Calculated properties

When substitutional Cu on the Ni site (next to 4 Co, 4 Ni and 4 Pt) in Ni4Co3Pt (P4/mmm, No. 123) (12.5% Cu substitution) is calculated with DFT-PBEsol, the density of states within about 0.4 eV of the Fermi level is 1.250 states/eV per atom, the spin polarisation near the Fermi level is -62.78 %, the net spin moment of the cell is 15.03 μB and the largest spin moment on one atom is 1.728 μB.

We ran DFT-PBEsol on substitutional Mo on the Ta site in AgTaS3 (Cmcm, No. 63) (sublattice concentration 1/6) and found that its density of states within about 0.4 eV of the Fermi level is 0.148 states/eV per atom.